DFT results

| crystal | system | functional | remark | result |
|---|---|---|---|---|
| a Si dangling bond (backed by three Si) near the interface of SiO2 on Si(001) | 0.7 Å into the Si from interface 2, total charge +1, reaction: Si-H + H in a bond of the channel → bare Si + H2 | r2SCAN | one path at one site in one model; the reactants have a lower arrangement; the same calculation in HSE06 missed its lab check | barrier for the forward reaction 0.64 eV; energy of the final state relative to the initial state 0.27 eV |
| SiO2 on Si0.75Ge0.25(110) pseudomorphic to Si | Si dangling bond (backed by three Si, a centre of the Pb family) near the interface, 0.9 Å into the Si0.75Ge0.25 from interface 1, total charge 0, reaction: Si• + HCl → Si-Cl + H | RPBE | one path at one site in one model; the released atom ends up bonded, not free; not checked against measurements | barrier for the forward reaction 0.21 eV |
| O vacancy near the interface of SiO2 on the (0001) and (000-1) faces of 4H-SiC | 5.2 Å into the amorphous SiO2 from interface 1, the Si face, (0001), of 4H-SiC against SiO2, total charge 0, reaction: Si-Si + HF → Si-F + H-Si | r²SCAN+rVV10 | one path at one site in one model; not checked against measurements | barrier for the forward reaction 1.45 eV; reverse barrier 3.74 eV; energy of the final state relative to the initial state -2.29 eV |
| a regular O atom near the interface of amorphous SiO2 on amorphous InGaZnO4 | 3.1 Å into the amorphous InGaZnO4 from interface 2, total charge +1, reaction: O-H → H on another O, sought towards the channel's middle | r2SCAN | one path at one site in one model; the reactants have a lower arrangement; not checked against measurements | barrier for the forward reaction 0.09 eV; energy of the final state relative to the initial state 0.01 eV |